We ran r²SCAN on Ra2SnO4 (I4/mmm) and found that its bulk modulus B is 99 GPa.

When an AgK₂SbO₄(210) slab (P4/mmm, No. 123) is calculated with r²SCAN, the surface energy σ is 0.76 J/m^2.

We ran r2SCAN+rVV10 on BaTeSe₃ (Pnma, No. 62) and found that its average volume per atom is 29.9 A^3/atom.

We ran HSE on Tb2SiO5 (P21/c) (remark: 4f levels left out) and found that its calculated direct band gap is 6.63 eV.

We ran r2SCAN, with faces that a learned potential relaxed and DFT didn't on Ti₆C₅ (C2/m, No. 12) and found that its 5 nm particle formation energy from slabs optimized with a machine learning potential rather than DFT is -0.748 eV/atom.

We ran r²SCAN on Al₆Ga₃CdHg₃Pd₃Ir₈ (Pmm2, No. 25) and found that its crystal density is 13.45 g/cc, its decomposition energy (negative if stable) is 17 meV atom⁻¹, its atomisation energy per atom is 4.94 eV/atom and its D(E_F) is 0.24 per eV per atom.

When TaN₂H₂ (R-3m, No. 166) is calculated with vdW-DF-cx, the formation energy from the elements is -0.60 eV/atom.

When ZnCdSeS (P222₁, No. 17) is calculated with r2SCAN, without spin-orbit coupling, at 300 K, the electron DOS mass is 0.14 m_e and the hole DOS mass is 0.84 m_e.